DFT results

| Compound | Symmetry | System | Theory | Remark | Result |
|---|---|---|---|---|---|
| trigonal Cd<sub>3</sub>STe<sub>2</sub> | P3m1, no. 156 | bismuth dopant on a sulfur site (Bi<sub>S</sub>), substitution level 1/4 | LDA | doubtful | net μ<sub>spin</sub> per cell 0.001 Bohr magnetons; highest spin magnetic moment among all atomic sites 0.000 Bohr magnetons |
| hexagonal TeO<sub>3</sub> | P6<sub>3</sub>22, no. 182 | tantalum dopant on a tellurium site (Ta<sub>Te</sub>), substitution level 1/12 | DD-RSH-CAM | - | net μ<sub>spin</sub> per cell 1 Bohr magnetons; highest spin magnetic moment among all atomic sites 0.150 Bohr magnetons |
| CsCl-type InPd | - | manganese dopant on a palladium site (Mn<sub>Pd</sub>), substitution level 1/16 | MS-B86bl | doubtful | net μ<sub>spin</sub> per cell 3.329 Bohr magnetons |
| Rb2MnF5 | P4/mmm | Pb substituting for Mn, 1 in 4 | r2SCAN | - | net μ<sub>spin</sub> per cell 3 Bohr magnetons; highest spin magnetic moment among all atomic sites 3.416 Bohr magnetons |
| trigonal Ga<sub>2</sub>BP<sub>3</sub> | P3m1, no. 156 | neutral boron vacancy defect (v<sub>B</sub>) (site 1 of 2), 48 atoms/cell | PBEsol | doubtful: the moment doesn't fit the electron count, so bands are partly filled on this k-mesh | net μ<sub>spin</sub> per cell 0.560 Bohr magnetons; highest spin magnetic moment among all atomic sites 0.064 Bohr magnetons |
| rhombohedral La<sub>2</sub>GeI<sub>2</sub> | R-3m, no. 166 | tellurium dopant on an iodine site (Te<sub>I</sub>), 7.14% Te substitution | LDA | doubtful | net μ<sub>spin</sub> per cell 0.000 Bohr magnetons; highest spin magnetic moment among all atomic sites 0.000 Bohr magnetons |
| NiC2N2S2 | C2/m | neutral N-on-S antisite, 42-atom cell | rVV10 | - | net μ<sub>spin</sub> per cell 11 Bohr magnetons; highest spin magnetic moment among all atomic sites 1.338 Bohr magnetons |
| galena (PbS) | Fm-3m, no. 225 | selenium dopant on a lead site (Se<sub>Pb</sub>), substitution level 1/16 | r²SCAN0 | - | net μ<sub>spin</sub> per cell 2 Bohr magnetons; highest spin magnetic moment among all atomic sites 0.722 Bohr magnetons |
| monoclinic Al<sub>2</sub>In<sub>2</sub>AsSb<sub>3</sub> | Pm, no. 6 | neutral indium vacancy defect (v<sub>In</sub>) (next to 4 Sb), 32 atoms/cell | PBEsol | doubtful | net μ<sub>spin</sub> per cell 0.406 Bohr magnetons; highest spin magnetic moment among all atomic sites 0.052 Bohr magnetons |
| trigonal HfSr<sub>3</sub>Ge<sub>2</sub>O<sub>9</sub> | P-3m1, no. 164 | phosphorus dopant on an oxygen site (P<sub>O</sub>) (next to 1 Ge and 1 Hf), substitution level 1/27 | r²SCAN+D3(BJ) | - | net μ<sub>spin</sub> per cell 1 Bohr magnetons; highest spin magnetic moment among all atomic sites 0.378 Bohr magnetons |
| monoclinic Al<sub>3</sub>Ga<sub>4</sub>ScN<sub>8</sub> | Cm, no. 8 | neutral gallium vacancy defect (v<sub>Ga</sub>) (site 4 of 4), 32 atoms/cell | r²SCAN+D3(BJ) | - | net μ<sub>spin</sub> per cell 3 Bohr magnetons; highest spin magnetic moment among all atomic sites 0.575 Bohr magnetons |
| pyrite-type PbO2 | Pa-3 | Co substituting for Pb, 1 in 8 | r²SCAN+rVV10 | doubtful | net μ<sub>spin</sub> per cell 1.031 Bohr magnetons; highest spin magnetic moment among all atomic sites 0.799 Bohr magnetons |